Ti2C, film, in (100) orientation,, thickness ≈ 10 Å by DFT-LDA → electronic DOS in a window of about ±0.2 eV centered on the Fermi energy 0.921 states/eV per atom
In5PtY3 [P-62m, hexagonal], (10-10) slab, 19.2 Å thick layer by HSE06 hybrid DFT → work function φ 3.73 eV
InBiS [C2/m], sheet, 3 layers by optB88-vdW → mh* (harmonic average over directions) 0.172 mₑ
monoclinic Sr2SiO4, point defect Ni_Si, site fraction 1/4 by HSE06 hybrid DFT → energy of substitution 8.59 eV